First-principles data

We ran r2SCAN meta-GGA on the point defect Liᵢ in o-hafnium(IV) oxide [Pca2₁] (remark: this charge state isn't settled) and found that its Li–O nearest-neighbour bond length for charge -1 is 1.80 Å.
We ran ωB97M-V//ωB97X-D3(BJ) on the gas-phase ligand exchange MoO2Br2 + SiH3N(CH3)2 → MoO2(N(CH3)2)Br + SiH3Br (remark: not checked against measurements) and found that its ΔH‡(298 K) relative to separated reactants on the singlet surface is 23.3 kJ mol⁻¹.
When the reaction Ir(EtCp)* + O* → Ir* + cyclo[C(CH2CH3)(O)CHCHCHCH]* on Ir(111) is calculated with harmonic transition-state theory on rev-vdW-DF2 (remark: this method missed its lab check on barriers; the saddle is only one stage's, and another may be higher; the barrier may be too low, as DFT didn't follow the whole path; DFT didn't follow the whole path), the log10 of the forward rate coefficient in s⁻¹ per surface site at 200 °C, for unit coverages of the reactants is -13.1, the log10 of the forward rate coefficient in s⁻¹ per surface site at 300 °C, for unit coverages of the reactants is -8.9, the log10 of the forward rate coefficient in s⁻¹ per surface site at 400 °C, for unit coverages of the reactants is -5.9 and the log₁₀(k_−1/s⁻¹), reverse step, per site with θ = 1 for each reacting adsorbate, T = 300 °C is 2.5.
When HfNF on the mixed hafnium/nitrogen-terminated HfN (100) surface is calculated with r2SCAN+rVV10//rev-vdW-DF2 (remark: the same calculation in rev-vdW-DF2 missed its lab check), the formation energy relative to Hf(s), HF(g), NH₃(g) and H₂(g) is -2.82 eV.